When ordered CuSe0.5Te0.5 (P-6m2) is calculated with DFT (PBEsol), the density of states within about 0.2 eV of the Fermi level is 0.511 states/eV per atom and the mean Fermi velocity is 6.954 10⁵ m/s.

We ran DFT (PBEsol) on CsCl-type IrAl (remark: doubtful) and found that its density of states within about 0.2 eV of the Fermi level is 0.271 states/eV per atom.

We ran DFT (r2SCAN) on VSnS4 (vanadium tin sulfide) (P3m1) (same cell size and shape as VSnSe4) and found that its density of states within about 0.2 eV of the Fermi level is 0.497 states/eV per atom, its spin polarisation near the Fermi level is 97.98 % and its largest spin moment on one atom is 1.340 μB.

We ran optB88-vdW on 1T-niobium diselenide (-1.5% isotropic strain within the (0001) plane) and found that its density of states within about 0.2 eV of the Fermi level is 0.604 states/eV per atom, its mean Fermi velocity is 4.576 10⁵ m/s, its energy relative to the unstrained cell is 4.432 meV/atom and its mean in-plane stress, positive in tension is -2.294 GPa.

When NiPdGeSi (Pm) (+2% biaxial strain in the (100) plane, other dimensions held) is calculated with DFT (PBE), the density of states within about 0.2 eV of the Fermi level is 0.286 states/eV per atom.

We ran DFT (r2SCAN) on LaCu2Si2 (lanthanum copper silicide) (I4/mmm) and found that its density of states within about 0.2 eV of the Fermi level is 0.270 states/eV per atom.

When WNbP2Br2 (P-6m2) is calculated with r²SCAN+rVV10, the density of states within about 0.2 eV of the Fermi level is 0.694 states/eV per atom.

When Cr2FeRuN (chromium iron ruthenium nitride) (P4/mmm) (at 4.5 GPa) is calculated with DFT (r2SCAN), the density of states within about 0.2 eV of the Fermi level is 1.107 states/eV per atom.

When FeCo3B4 (iron cobalt boride) (Pm) (uniaxial [001] strain of +1%) is calculated with DFT (PBE), the density of states within about 0.2 eV of the Fermi level is 0.510 states/eV per atom, the spin polarisation near the Fermi level is -45.36 %, the largest spin moment on one atom is 1.058 μB, the energy relative to the unstrained cell is 0.672 meV/atom and the uniaxial stress, positive in tension is 2.551 GPa.

We ran revTPSS on SiC (silicon carbide) (Imm2) and found that its density of states within about 0.2 eV of the Fermi level is 0.135 states/eV per atom.

When LiIn2Ge2 (lithium indium germanide) (I4_1/amd) is calculated with rSCAN (remark: doubtful), the density of states within about 0.2 eV of the Fermi level is 0.289 states/eV per atom.

We ran DFT-LDA on MnSnS3 (manganese tin sulfide) (R3m) and found that its density of states within about 0.2 eV of the Fermi level is 0.466 states/eV per atom, its spin polarisation near the Fermi level is -68.51 % and its largest spin moment on one atom is 2.705 μB.